First-principles data

At the rev-vdW-DF2 level, an ordered monolayer of the silanetriol C12H28O3Si (O-H* + R-Si(OH)3 → O-Si(OH)2R* + H2O, R = dodecyl) on 4H-SiC(0001), with one OH on each top Si atom (grafting density 4.88 molecules/nm², 2 per simulation cell) (remark: not checked against measurements; on the hexagonally stacked one of this polytype's two terraces; the silanes aren't cross-linked) shows a SAM formation energy per molecule vs the unfunctionalized surface and gas-phase precursor (negative if exothermic) of -0.78 eV and a SAM formation energy per area vs the unfunctionalized surface and gas-phase precursor (favorable when negative) of -3.8 eV/nm².
At the r2SCAN+rVV10 on rev-vdW-DF2 geometries level, an ordered monolayer of the phosphonic acid C18H39O3P (R-PO(OH)2 → RPO3H* + H*, R = octadecyl, H* on a surface anion) on bare (-111)-oriented monoclinic ZrO<sub>2</sub> surface (grafting density 2.25 molecules/nm², 1 per simulation cell) (remark: not checked against measurements; protons moved, so the layer isn't quite the equation's product) shows a SAM formation energy per molecule vs the unfunctionalized surface and gas-phase precursor (negative if exothermic) of -5.12 eV.
According to optB88-vdW on rev-vdW-DF2 geometries, an ordered monolayer of the silanetriol C7H10O3Si (O-H* + R-Si(OH)3 → O-Si(OH)2R* + H2O, R = benzyl) on low-cristobalite SiO<sub>2</sub>(101) with single (non-geminal) silanols at an areal density of 4.9 nm⁻² (grafting density 4.9 molecules/nm², 2 per simulation cell) (remark: not checked against measurements; the silanes aren't cross-linked) has a SAM formation energy per molecule vs the unfunctionalized surface and gas-phase precursor (negative if exothermic) of -1.18 eV.
At the r2SCAN+rVV10 on rev-vdW-DF2 geometries level, an ordered monolayer of the alkyne C6H10 (Ge-H* + R-C≡CH → Ge-CH=CHR*, R = butyl) on (2×1)-reconstructed Ge(100) surface with each dimer atom capped by a single H (grafting density 3.13 molecules/nm², 1 per simulation cell) (remark: not checked against measurements) shows a SAM formation energy per molecule vs the unfunctionalized surface and gas-phase precursor (negative if exothermic) of -2.27 eV.
At the r2SCAN+rVV10 on rev-vdW-DF2 geometries level, an ordered monolayer of the thiol C12H26S (R-SH → RS* + ½ H2, R = dodecyl) on bare Ta(110) (5.21 molecules per nm², 2 per cell) (remark: not checked against measurements) shows a SAM formation energy per molecule vs the unfunctionalized surface and gas-phase precursor (negative if exothermic) of -3.79 eV and a work function of the surface without the monolayer of 5.02 eV.
According to r2SCAN+rVV10 on rev-vdW-DF2 geometries, an ordered monolayer of the carboxylic acid C11H5F17O2 (R-COOH → RCOO* + ½ H2, R = 1H,1H,2H,2H-perfluorodecyl) on bare (111)-oriented copper surface (grafting density 2.6 molecules/nm², 1 per simulation cell) (remark: not checked against measurements) has a SAM formation energy per molecule vs the unfunctionalized surface and gas-phase precursor (negative if exothermic) of -1.38 eV and a work function of the surface without the monolayer of 4.97 eV.
According to r2SCAN+rVV10 on rev-vdW-DF2 geometries, an ordered monolayer of the sulfonic acid C12H26O3S (R-SO3H → RSO3* + ½ H2, R = dodecyl) on bare (0001)-oriented cobalt surface (grafting density 3.81 molecules/nm², 1 per simulation cell) (remark: not checked against measurements) has a SAM formation energy per molecule vs the unfunctionalized surface and gas-phase precursor (negative if exothermic) of -2.32 eV and a work function of the surface without the monolayer of 5.12 eV.
According to r2SCAN+rVV10 on rev-vdW-DF2 geometries, an ordered monolayer of the thiol C12H23F3S (R-SH → RS* + H*, R = 12,12,12-trifluorododecyl, H* on a surface anion) on bare anatase TiO2(101) (2.58 molecules per nm², 1 per cell) (remark: not checked against measurements; protons moved, so the layer isn't quite the equation's product) has a SAM formation energy per molecule vs the unfunctionalized surface and gas-phase precursor (negative if exothermic) of -1.93 eV.
At the BEEF-vdW on rev-vdW-DF2 geometries level, an ordered monolayer of the amine C12H27N (R-NH2 → RNH2*, R = dodecyl) on clean α-Al<sub>2</sub>O<sub>3</sub>(0001) surface (grafting density 5.11 molecules/nm², 1 per simulation cell) (remark: not checked against measurements) shows a SAM formation energy per molecule vs the unfunctionalized surface and gas-phase precursor (negative if exothermic) of -1.76 eV.
At the optB88-vdW on rev-vdW-DF2 geometries level, an ordered monolayer of the thiol C11H22S (R-SH → RS* + ½ H2, R = undec-10-enyl) on bare (110)-oriented molybdenum surface (grafting density 4.09 molecules/nm², 2 per simulation cell) (remark: not checked against measurements) shows a SAM formation energy per molecule vs the unfunctionalized surface and gas-phase precursor (negative if exothermic) of -3.59 eV.
At the optB88-vdW on rev-vdW-DF2 geometries level, an ordered monolayer of the phosphonic acid C10H6F17O3P (R-PO(OH)2 → RPO3H* + ½ H2, R = 1H,1H,2H,2H-perfluorodecyl) on bare (111)-oriented gold surface (grafting density 2.29 molecules/nm², 1 per simulation cell) (remark: not checked against measurements; without the herringbone reconstruction) shows a SAM formation energy per molecule vs the unfunctionalized surface and gas-phase precursor (negative if exothermic) of -1.52 eV.
According to BEEF-vdW on rev-vdW-DF2 geometries, an ordered monolayer of the carboxylic acid C7H6O2 (R-COOH → RCOO* + H*, R = phenyl, H* on a surface anion) on bare (001)-oriented monoclinic WO<sub>3</sub> surface (grafting density 1.84 molecules/nm², 1 per simulation cell) (remark: not checked against measurements; protons moved, so the layer isn't quite the equation's product) has a SAM formation energy per molecule vs the unfunctionalized surface and gas-phase precursor (negative if exothermic) of -0.93 eV.
According to BEEF-vdW on rev-vdW-DF2 geometries, an ordered monolayer of the thiol C2H6S (R-SH → RS* + ½ H2, R = ethyl) on bare (110)-oriented tungsten surface (grafting density 4.72 molecules/nm², 1 per simulation cell) (remark: not checked against measurements) has a SAM formation energy per molecule vs the unfunctionalized surface and gas-phase precursor (negative if exothermic) of -2.15 eV and a work function of the surface without the monolayer of 5.07 eV.
According to rev-vdW-DF2, an ordered monolayer of the thiol C8H18S (R-SH → RS* + H*, R = octyl, H* on a surface anion) on clean Cu<sub>2</sub>O(111) surface (grafting density 4.84 molecules/nm², 3 per simulation cell) (remark: not checked against measurements; a non-stoichiometric surface may be more stable; the molecules pull a cation off the surface, and may etch it) has a SAM formation energy per molecule vs the unfunctionalized surface and gas-phase precursor (negative if exothermic) of -2.26 eV and a SAM formation energy per area vs the unfunctionalized surface and gas-phase precursor (favorable when negative) of -10.9 eV/nm².
At the r2SCAN+rVV10 on rev-vdW-DF2 geometries level, an ordered monolayer of the thiol C12H10S (R-SH → RS* + ½ H2, R = biphenyl-4-yl) on clean TiN(100) surface (grafting density 3.2 molecules/nm², 2 per simulation cell) (remark: not checked against measurements) shows a SAM formation energy per molecule vs the unfunctionalized surface and gas-phase precursor (negative if exothermic) of -2.26 eV and a work function of the surface without the monolayer of 2.79 eV.
According to rev-vdW-DF2, an ordered monolayer of the phosphonic acid C8H19O3P (R-PO(OH)2 → RPO3H* + ½ H2, R = octyl) on bare (0001)-oriented ruthenium surface (grafting density 4.54 molecules/nm², 2 per simulation cell) (remark: not checked against measurements) has a SAM formation energy per molecule vs the unfunctionalized surface and gas-phase precursor (negative if exothermic) of -2.68 eV, a SAM formation energy per area vs the unfunctionalized surface and gas-phase precursor (favorable when negative) of -12.2 eV/nm² and a work function of the surface without the monolayer of 5.34 eV.